Simulation summary

1. carbon vacancy close to the interface between an Al2O3 overlayer and 4H-SiC(0001), Al2O3 on silicon-face (0001) 4H-SiC, site in the SiC 1.4 Å away from interface 1, with 4 nearest-neighbour Si: HSE06 (remark: one site in one model; a metastable level; this method missed its lab check) optical charge-transition level from charge -1 to 0, relative to the 4H-SiC VBM 1.90 eV, ionic relaxation energy in charge state 0 after a vertical transition from charge state -1 1.22 eV, ΔQ (0/-1) 3.3 amu^½ Å
2. O_i near the SiO2/4H-SiC(1-100) interface, 0.1 Å from interface 2 on the a-SiO2 side, q = +2: 1 C + 2 Si neighbours, q = -2: 2 Si neighbours: HSE06 (remark: one site in one model; this method missed its lab check; includes rebonding) optical charge-transition level from charge +1 to 0, relative to the 4H-SiC VBM 3.04 eV, ionic relaxation energy in charge state 0 after a vertical transition from charge state +1 2.05 eV, optical charge-transition level from charge 0 to +1, relative to the 4H-SiC VBM -0.09 eV, ionic relaxation energy in charge state +1 after a vertical transition from charge state 0 1.08 eV, ΔQ (+1/0) 6.3 amu^½ Å